## amorphous InGaZnO4, O atom (bonded to 2 Ga and 1 Zn; 3.15 Å from the defect) at interstitial H (charge +1; as a hydroxyl; nearest metals Ga at 2.3 Å, Ga at 2.4 Å, Zn at 2.6 Å, Zn at 2.6 Å and Ga at 2.9 Å)
r²SCAN results
remark: not checked against measurements; a learned potential made the glass; without the cell's charged background, about 0.2 eV higher per unit of positive charge; with the core hole its sign may differ
initial-state O 1s core-level binding energy shift relative to the O average in the defect-free film: -0.19 eV
ΔE_B(O 1s, initial state) with respect to the same site in the defect-free cell: 0.24 eV